{"formula": "BHOC(CF3)(CHC(CF3)(O))* → BOC(CF3)(CHC(CF3)(O))* + H* on Ir(211)", "xc": "rev-vdW-DF2", "remark": "this method missed its lab check", "energy barrier for the surface reaction from the adsorbed initial state [eV]": 0.54}
{"formula": "H-transfer step from adsorbed CCHO to the Mo(111) surface, CCHO* → CCO* + H*", "xc": "RPBE//rev-vdW-DF2", "energy barrier for the surface reaction from the adsorbed initial state [eV]": 0.59}
{"formula": "H-transfer step from adsorbed CH2CCC to the Ru(0001) surface, CH2CCC* → CHCCC* + H*", "xc": "RPBE//rev-vdW-DF2", "energy barrier for the surface reaction from the adsorbed initial state [eV]": 0.72}
{"formula": "F-transfer step from adsorbed Al(CH3)F2 to the Rh(111) surface, Al(CH3)F2* → Al(CH3)F* + F*", "xc": "rev-vdW-DF2", "remark": "this method missed its lab check; the saddle has no imaginary mode on a rigid slab", "energy barrier for the surface reaction from the adsorbed initial state [eV]": 1.14, "apparent activation barrier, referenced to the gas-phase reactant [eV]": -0.04}
{"formula": "dissociation of adsorbed CH2C into adsorbed CH2 and C on Si/Ti-terminated C54 TiSi2(131) (a < b < c setting)", "xc": "rev-vdW-DF2", "remark": "this method missed its lab check", "energy barrier for the surface reaction from the adsorbed initial state [eV]": 1.65}